* BaPtTeS6 (P312, no. 149): HSE06 theoretical E_g 1.41 eV
* In2O3 (Cmc21), +1.5% biaxial strain in the (001) plane: r2SCAN theoretical E_g 1.61 eV; vs lab value: unstrained In2O3 (cubic bixbyite, Ia-3): band gap = 2.9 eV (indirect)
* TaMoW2Co8 (P3m1, no. 156): BEEF-vdW theoretical E_g 0.00 eV
* W2Sn3Se10 (C2/m): TM theoretical E_g 0.00 eV
* C6H9N3S2 (P21, no. 4), -1.2% (001) biaxial strain: HSE12 theoretical E_g 3.16 eV
* Pt2Ge2TeSe (P21): PBEsol theoretical E_g 0.17 eV
* titanium(IV) oxide (TiO2) (Ama2, no. 40), lattice fixed to that of GeO2: r2SCAN theoretical E_g 4.46 eV; vs lab value: TiO2 (TiO2(B)): band gap = 3.0 eV (n-type)
* Ag2ZnBr4 (Aem2, no. 39), lattice fixed to that of Ag2ZnCl4: PBEsol theoretical E_g 1.15 eV
* Co2PdPt4 (I4mm): rMS-RPBEl theoretical E_g 0.00 eV
* tellurium (Te) (R-3, no. 148), external pressure of 1.5 GPa: EV93 theoretical E_g 0.54 eV; vs lab value: Te (helical chains) at ambient pressure: band gap = 0.33 eV
* InB7P6As2 (P3m1, no. 156), -1.6% (0001) biaxial strain: rev-vdW-DF2 theoretical E_g 0.00 eV
* Li2CdTe2 (P21/m, no. 11): PBEsol theoretical E_g 0.99 eV
* MoWSi4 (P4/nmm, no. 129): HSE06 theoretical E_g 0.00 eV
* Li5SbO5 (C2/m, no. 12), lattice fixed to that of Li5BiO5: HSE06 theoretical E_g 4.48 eV
* Cu4Cd2Ge2SeSTe6 (Cm, no. 8), +3% biaxial strain parallel to (001), zero out-of-plane strain: HSE06 theoretical E_g 0.63 eV
* TiGa2F8 (C2/m): GW (G0W0@r²SCAN) theoretical E_g 5.13 eV
* BSe (R3m): HSE06 theoretical E_g 2.68 eV
* Ni2S (Cmcm): vdW-DF-cx theoretical E_g 0.00 eV
* CH3BrClF (Pnma, no. 62): HSE06+D3(BJ) theoretical E_g 4.32 eV
* MgScPdNi (F-43m, no. 216): WC theoretical E_g 0.00 eV
* Pd5Ag2Se (I4mm), on the lattice of Pd5Ag2Te: MS-B86bl theoretical E_g 0.00 eV
* LiMgPtPb (F-43m, no. 216): HSE06 theoretical E_g 0.00 eV
* V5Pd (C2/m, no. 12), -0.75% (001) biaxial strain: HSE06 theoretical E_g 0.00 eV
* Co2RuPd (P21/m): HSE06 theoretical E_g 0.00 eV